DFT results

## rhombohedral AgS2Sc (R-3m)
r2SCAN results
ΔE_f: -1.40 eV per atom

## HfZrCu3 (Cmcm)
r2SCAN results
Hf local moment: 0.12 Bohr magnetons

## triclinic Ba2Bi4Sn3 (P-1)
r²SCAN+rVV10 results
DOS at E_F with SOC: 0.42 per eV per atom

## rhombohedral AlAu4Cu2Sn (R-3m)
r2SCAN results
volume: 16.4 Å^3/atom

## LiInP2O7 (P21)
r2SCAN results
B: 52.8 GPa

## rhombohedral Al3CuLi4O8 (R-3m)
r2SCAN results
volume: 8.1 Å^3/atom

## orthorhombic AgKS2Zn (Cmme)
r²SCAN+rVV10 shifted to the HSE06 gap results
calculated absorption threshold measured from the band-gap energy: 0.49 eV
direct absorption onset at α = 10 μm⁻¹: 3.77 eV
linear absorption coefficient (direct transitions, 589 nm): 0.00 per μm
ideal solar cell efficiency η (thickness L = 0.5 μm, direct absorption): 2.5 %

## monoclinic Co2F5 (Cc)
r²SCAN+U results
shortest Co–F distance: 1.82 Å

## orthorhombic MoTi3 (Immm)
r2SCAN results
ΔE_f: -0.05 eV per atom

## tetragonal Ge2Th3 (P4/mbm)
r2SCAN results
Th 6d partial density of states at the Fermi level per eV per Th atom: 0.92
Th 5f partial density of states at the Fermi level per eV per Th atom: 0.25
Ge 4s partial density of states at the Fermi level per eV per Ge atom: 0.017
Ge 4p partial density of states at the Fermi level per eV per Ge atom: 0.14

## tetragonal AlV3 (P4/mmm)
r2SCAN results
aluminum electric field gradient (V_zz): 1.17 ×10²¹ V/m²
η_Q(Al): 0.00
Al quadrupolar coupling constant C_Q (absolute value): 4.16 MHz
maximum aluminum nuclear quadrupole resonance (NQR) frequency: 1.25 MHz

## trigonal LaPtSb (P3m1)
r²SCAN+rVV10 results
n(Sb 5s) per atom summed over filled states: 1.5
band center ε_5s − E_F of occupied Sb states: -9.96 eV
n(Sb 5p) per atom summed over filled states: 3.6
band center ε_5p − E_F of occupied Sb states: -3.18 eV

## monoclinic Cu7Pd3 (C2/m)
r2SCAN results
density of states at the Fermi level: 0.30 per eV per atom

## tetragonal AgCuIn2Te4 (I-4)
r²SCAN+rVV10 results
hole effective mass m_h* in the (001) plane: 0.53 m₀
c-axis hole effective mass: 0.54 m₀

## triclinic B2K2MoO6 (P-1)
r²SCAN+U results
energy above the ground-state hull: 22 meV/atom
theoretical density: 3.57 g cm⁻³

## cubic Br6I2MnNa6 (Fm-3m)
r²SCAN+U+rVV10 results
bromine electric field gradient (V_zz): 6.71 ×10²¹ V/m²
η_Q(Br): 0.00
Br quadrupolar coupling constant C_Q (absolute value): 50.1 MHz
maximum bromine nuclear quadrupole resonance (NQR) frequency: 25.0 MHz

## trigonal F6KPuRb (P-31c)
HSE06 results
calculated bandgap: 4.00 eV

## rhombohedral BiCl6Cu2Tl (R-3)
r²SCAN+rVV10 shifted to the HSE06 gap results
long-wavelength refractive index: 2.03
high-frequency dielectric constant: 4.11
real part of the complex refractive index at 589 nm: 2.13
Δn(λ → ∞): 0.163
birefringence at a wavelength of 589 nm: 0.206
V_d: 12

## MnFe2Co (I4/mmm)
r2SCAN results
single-crystal elastic constant C11: 205 GPa
single-crystal elastic constant C12: 146 GPa
single-crystal elastic constant C13: 108 GPa
single-crystal elastic constant C33: 230 GPa
single-crystal elastic constant C44: 131 GPa
single-crystal elastic constant C66: 156 GPa

## hexagonal Al2Au3Sc (P63/mmc)
r2SCAN results
ε_1 at 633 nm: -6.2
imaginary part of the dielectric function at 633 nm: 21

## hexagonal BaGeO9Si3 (P-6c2)
r2SCAN results
n(Si 3p) per atom summed over filled states: 0.9
Si 3p-band center vs. VBM (occupied states): -4.70 eV
n(O 2p) per atom summed over filled states: 5.2
O 2p-band center vs. VBM (occupied states): -2.88 eV

## monoclinic C16H24Cl4CuN2 (C2)
r²SCAN+rVV10 results
opposite-spin valence band edge below the VBM: 0.39 eV
fully spin-polarised energy range at the bottom of the conduction band: 2.51 eV

## tetragonal Al5PdSr (P4/mmm)
r2SCAN results
CIE 1976 lightness: 84
CIE 1976 a* coordinate: -1
CIELAB yellow-blue coordinate b*: 3
C*_ab: 3

## rhombohedral CdSeTeZn (R3m)
r²SCAN+rVV10 results
ΔE_f: -0.57 eV per atom

## monoclinic Cl2F4K2W (C2/m)
r²SCAN+U shifted to the HSE06 gap results
long-wavelength refractive index: 1.64
high-frequency dielectric constant: 2.70
real part of the complex refractive index at 589 nm: 1.67
Δn(λ → ∞): 0.131
birefringence at a wavelength of 589 nm: 0.144
direct absorption onset at α = 1 μm⁻¹: 3.94 eV

## MgAgCd2 (Pmmn)
r2SCAN results
σ_abs/V for a small spherical nanoparticle in water at λ = 400–700 nm: 8.1 μm²/μm³
σ_abs/V for a small spherical nanoparticle in water at λ = 700–1350 nm: 4.0 μm²/μm³

## triclinic C5H8N12O5 (P-1)
r²SCAN+rVV10 shifted to the HSE06 gap results
direct absorption onset at α = 1 μm⁻¹: 3.97 eV
calculated absorption threshold measured from the band-gap energy: 0.05 eV
direct absorption onset at α = 10 μm⁻¹: 3.98 eV
linear absorption coefficient (direct transitions, 589 nm): 0.00 per μm
ideal solar cell efficiency η (thickness L = 0.5 μm, direct absorption): 0.0 %

## monoclinic HfLi2Rb2Se4 (C2/m)
r2SCAN results
r2SCAN band gap without spin-orbit coupling: 1.41 eV

## ε-niobium nitride
r2SCAN results
avg. Bader charge (Nb): 1.62 e
avg. Bader charge (N): -1.62 e

## cubic Al6Am4O12Po (I-43m)
r2SCAN results
ΔE_f: -3.04 eV per atom

## tetragonal Al8Ni4Sr (I4/mmm)
r2SCAN results
interband ε_2 at 0.5 eV: 69
interband ε_2 at 0.75 eV: 47
interband ε_2 at 1 eV: 38
interband ε_2 at 1.25 eV: 36
interband ε_2 at 1.5 eV: 19
interband ε_2 at 2 eV: 14

## hexagonal AlB6Cr2 (P6/mmm)
r2SCAN results
avg. Bader charge (Cr): 1.10 e
avg. Bader charge (Al): 2.45 e
avg. Bader charge (B): -0.77 e